Calculations on Fe6PdPt (Fm-3m, No. 225) (+0.5% strain applied along the [001] axis) with EAM (force field) yield a strain energy of 0.048 meV per atom and a uniaxial stress (tension positive) of 0.256 GPa. With PBEsol, we obtain for AuGaNb (P6_3/mmc, No. 194) a stiffness matrix element C33 of 248.5 GPa, a stiffness matrix element C44 of 76.39 GPa, a ν_VRH of 0.314, a polycrystalline longitudinal sound velocity of 4.767 km s⁻¹, a speed of sound (shear waves, polycrystal) of 2.482 km s⁻¹ and a Debye temperature ΘD from the average sound velocity of 325.7 K. Calculations on Al5Ni3Pt2 (P4/mmm, No. 123) with r²SCAN yield an average volume per atom of 12.8 A^3/atom. With HLE16, we obtain for CdCl3H3S (Pm, No. 6) a conduction-band effective mass of 0.33 m₀. With MACE-MPA-0+D3(BJ) (machine-learned potential), we obtain for Ga3Mg3O14SbSi2 (P321, No. 150) a heat of formation of -2.46 eV per atom. Calculations on CAl4I6O (R3m) with r2SCAN+D3(BJ) yield a conduction-band effective mass of 0.66 m₀. Calculations on As2CdNa4 (R-3m, No. 166) ((0001) biaxial strain, ε∥ = +2.4%, ε⊥ = 0) with TASK yield a directionally averaged hole effective mass (harmonic mean) of 1.018 m₀. With HISS, we obtain for Fe3Ga3HfIr3Ti2 (Imm2, No. 44) a calculated minimum direct band gap of 1.838 eV.